Simulation summary

compound & space group & theory & remark & result \\
\hline
BaTeSe & Cc & r²SCAN+rVV10 & - & mean electron effective mass 0.21 m_e \\
Y5SbTe4 & I4/mmm & r²SCAN+rVV10 & - & electrons per atom (filled shells, Y 4d) 2.2; electrons per atom (filled shells, Sb 5s) 1.5; band centre from the Fermi level (filled shells, Sb 5s) -10.09 eV; electrons per atom (filled shells, Sb 5p) 3.9; band centre from the Fermi level (filled shells, Sb 5p) -3.20 eV; electrons per atom (filled shells, Te 5s) 1.6 \\
Ca3Zn4Ga2 & C2/m & r2SCAN & - & elastic constant (C11) 96.6 GPa; elastic constant (C12) 28.6 GPa; elastic constant (C13) 21.4 GPa; elastic constant (C22) 129 GPa; elastic constant (C23) 28.2 GPa; elastic constant (C33) 89.4 GPa \\
Au5Al2Bi & Immm & r2SCAN & elastically unstable & elastic constant (C11) 113 GPa; elastic constant (C12) 91.0 GPa; elastic constant (C13) 85.8 GPa; elastic constant (C22) 171 GPa; elastic constant (C23) 95.4 GPa; elastic constant (C33) 117 GPa \\
CsTlIn2Br8 & I-4 & r²SCAN+rVV10 & - & distance to the next valence band 0.00 eV \\
Cr3SiB4 & Pmmm & r2SCAN & - & largest spin moment within a sphere 1.62 μB \\
MgNi2Sb & Fm-3m & r2SCAN & - & mean Bader basin volume (Mg) 5.2 Å³; mean Bader basin volume (Ni) 15.1 Å³; mean Bader basin volume (Sb) 21.7 Å³ \\
TaRhAu2 & Pmma & r2SCAN & - & mean interband ε2 from 800 to 2500 nm 39 \\